Computed values

At the GAM level, GeSi7 (Pmm2) shows a volume of 20.3 Å³/atom. According to PBEsol, Ca3Ag2Ga (Cmmm) has a longitudinal speed of sound in a polycrystal of 3.968 km/s, a transverse speed of sound in a polycrystal of 2.216 km/s and an elastic Debye temperature of 255.0 K. According to DD-RSH-CAM+SOC, Ba3P2O2Se6 (P-3m1) (+1.5% (0001) biaxial strain) has a computed band gap of 2.66 eV. According to PET-OMAD-S+D3(BJ) (machine-learned potential), SiSSe (P21/c) has a volume of 22.6 Å³/atom.